Calculated properties

Zr at the coincidence interface of Rh(111) with Al-terminated α-Al2O3(0001), most stable site, one solute atom per 0.75 nm², matched at 3:1 surface cells, rotated by 30°, Al2O3 strained by -2.2% and -2.2% | r²SCAN (remark: an idealized interface, with no sites tried inside the Al2O3; a lower structure may exist; a lower, rearranged form isn't counted; the host has moments that may be an artifact) | smallest Zr-Rh spacing around the Zr solute 2.71 angstrom | Bader charge on the Zr solute atom 1.75 e | V_Voronoi of the Zr solute 14.4 Å3